DFT results

Formula  Space group  Case  Method  Remark  Result  experiment
ordered PtGe0.5Si0.5  P4/mmm  8 GPa  LDA (VWN)  -  electronic density of states near the Fermi level (within about 0.2 eV) 0.482 states/eV per atom; mean Fermi speed 6.617 10⁵ m/s  -
BaMnO6SnW  F-43m  -  DFT (PBEsol)  -  atomic volume 13.1 Å^3/atom  -
CCr2O  P-6m2  -  DFT (PBE)  doubtful  ΔEf -0.61 eV per atom  -
La4O9Y2  C2/m  -  r2SCAN meta-GGA  -  d_min(La–first shell) 2.337 angstrom; maximum first-shell bond length around lanthanum 2.828 angstrom  -
WSTe  P-6m2  -  r2SCAN+D3(BJ)  -  ΔEf -0.45 eV per atom  -
AgGaOTe  R3m  -  DFT-LDA  doubtful  mean Fermi speed 6.522 10⁵ m/s  -
HfTiO4  R-3m  -  DFT (PBE)  -  ρ 7.844 g/cm3; mean distance to the closest neighbouring atom 2.114 angstrom; length of lattice vector a 3.538 angstrom; c-axis length 17.01 angstrom; mean distance d_avg of the 8 nearest atoms from the Ti site 2.123 angstrom  HfTiO4 (Pbcn): density = 7.21 g/cm³
tungsten disulfide  -  two-dimensional crystal, at the lattice parameters of WSe2  LAK  -  IP 5.60 eV  -
CuAu-ordered Ga0.5Al0.5As  -  (001) biaxial strain, ε∥ = -1.5%, ε⊥ = 0  HSE06@PBE  -  calculated lowest direct bandgap 1.780 eV  -
MnRu3  Cmmm  -  WC  -  magnetization M 0.87 Bohr magnetons per atom  -
O6PbSrZr2  P4/mmm  -  SevenNet-0 (machine-learned potential)  -  atomic volume 14.8 Å^3/atom  -
BaSrHfPbO6  F-43m  -  MACE-MPA-0 (machine-learned potential)  -  atomic volume 15.2 Å^3/atom  -
Ag2NbO6Ta  R-3  -  DFT (PBEsol)  -  average electron effective mass 0.45 m₀  -
BiMg2  P-6m2  -  DFT-LDA  -  electronic density of states near the Fermi level (within about 0.2 eV) 0.500 states/eV per atom; mean Fermi speed 9.077 10⁵ m/s; total-energy difference E − E_P6/mmm -48.14 meV/atom  -
KTlAl2H8  Cmmm  -  vdW-DF-cx  without LO-TO splitting  highest-frequency Γ mode without LO–TO splitting 1786 cm^-1  -
ScBN2  Pmm2  -  optB88-vdW  doubtful: it includes the strain energy of another functional's geometry  ΔEf -1.02 eV per atom  -